Simulation summary

With r2SCAN+rVV10, we obtain for K4GeSe4 (space group P21) a density of 3.21 g cm⁻³, an energy relative to competing phases of 42 meV/atom and a cohesive energy of 3.21 eV per atom. As measured, K4GeSe4 (cubic) has a density of 3.155 g/cm³ (203 K, calculated from X-ray cell). Calculations on AgGePS (space group Pca2_1) with r2SCAN meta-GGA yield a density of 4.69 g cm⁻³, an energy relative to competing phases of 3 meV/atom and a cohesive energy of 3.45 eV per atom.